Simulation summary

r2SCAN+rVV10 predicts that TiS (P-6m2, no. 187) has an enthalpy of formation of -1.70 eV atom⁻¹. In experiments on TiS (NiAs type, P63/mmc), the formation enthalpy is -271.96 kJ/mol (298 K).
r2SCAN+U predicts that MgTi11O20 (Cm, no. 8) has an enthalpy of formation of -3.24 eV atom⁻¹.
HSE06 gives Nd2Pt2O7 (Fd-3m, no. 227) an enthalpy of formation of -1.97 eV atom⁻¹.
r²SCAN gives Ba2LuAuO4 (P4/mmm, no. 123) an enthalpy of formation of -2.69 eV atom⁻¹.
r2SCAN+rVV10 gives RbHoTe2 (R-3m, no. 166) an enthalpy of formation of -1.64 eV atom⁻¹.
r²SCAN gives Dy6RuCd5 (Cmmm) an enthalpy of formation of -0.41 eV atom⁻¹.
r2SCAN+rVV10 predicts that Sc2InTe (P63/mmc, no. 194) has an enthalpy of formation of -0.81 eV atom⁻¹.
r2SCAN+rVV10 gives Y10Sb3Te3 (P-62m, no. 189) an enthalpy of formation of -1.13 eV atom⁻¹.
HSE06 predicts that Fe2Ge3O8 (P63mc) has an enthalpy of formation of -1.64 eV atom⁻¹.
r2SCAN+rVV10 gives Pb31TcSe32 (I4/mmm) an enthalpy of formation of -0.63 eV atom⁻¹.
r²SCAN predicts that Li2CuIn2 (R-3m, no. 166) has an enthalpy of formation of -0.24 eV atom⁻¹.
r²SCAN predicts that Nb2In (I4/mmm, no. 139) has an enthalpy of formation of -0.05 eV atom⁻¹.
r2SCAN+rVV10 gives BaLaPd2Sb2 (P-3m1, no. 164) an enthalpy of formation of -1.16 eV atom⁻¹.
r²SCAN gives Pb6GeO8 (F-43m) an enthalpy of formation of -1.38 eV atom⁻¹.
r²SCAN gives FePd2 (I4/mmm, no. 139) an enthalpy of formation of -0.16 eV atom⁻¹.
r2SCANh gives Ag40SnSi7O32 (Cm, no. 8) an enthalpy of formation of -0.94 eV atom⁻¹.
r²SCAN gives Ag5Au4Zn2 (P2/m, no. 10) an enthalpy of formation of -0.10 eV atom⁻¹.
r2SCAN+rVV10 predicts that BaPt2 (Fd-3m, no. 227) has an enthalpy of formation of -0.87 eV atom⁻¹.
r²SCAN predicts that Mg3Nb2O8 (C2/m, no. 12) has an enthalpy of formation of -2.95 eV atom⁻¹.
r²SCAN predicts that strontianite (SrCO3) (Pnma, no. 62) has an enthalpy of formation of -2.46 eV atom⁻¹. Experiment gives it a formation enthalpy of -1220.1 kJ/mol, or -2.5291 eV/atom (298 K).
r2SCANh predicts that CuGa5O8 (F-43m) has an enthalpy of formation of -1.87 eV atom⁻¹.
r2SCAN+D4 gives AsSe2 (C2, no. 5) an enthalpy of formation of -0.10 eV atom⁻¹.
r2SCAN+rVV10 predicts that MgNi2 (Fd-3m, no. 227) has an enthalpy of formation of -0.14 eV atom⁻¹. In experiments on MgNi2 (P63/mmc), the formation enthalpy is -13.5 kcal/mol, or -0.195 eV/atom (298 K).
r2SCAN+rVV10 gives K2Te3 (Cmc21) an enthalpy of formation of -0.85 eV atom⁻¹.
HSE06 gives LiBS2 (I-42d, no. 122) an enthalpy of formation of -0.89 eV atom⁻¹.
r²SCAN predicts that LuNiBC (P4/nmm) has an enthalpy of formation of -0.64 eV atom⁻¹.
r²SCAN predicts that BiSc3O6 (R-3, no. 148) has an enthalpy of formation of -3.03 eV atom⁻¹.
r²SCAN gives Cu2GaAlSe4 (P2221, no. 17) an enthalpy of formation of -0.66 eV atom⁻¹.
r²SCAN gives Ce3YAu8In4 (R-3m, no. 166) an enthalpy of formation of -0.74 eV atom⁻¹.
r2SCAN+rVV10 predicts that AgPb15Te24 (P1, no. 1) has an enthalpy of formation of -0.29 eV atom⁻¹.
r2SCAN+rVV10 predicts that ThCr2Si2-type BaCo2As2 (I4/mmm) has an enthalpy of formation of -0.65 eV atom⁻¹.
r²SCAN gives Sr3V5O12 (Ia-3d, no. 230) an enthalpy of formation of -2.91 eV atom⁻¹.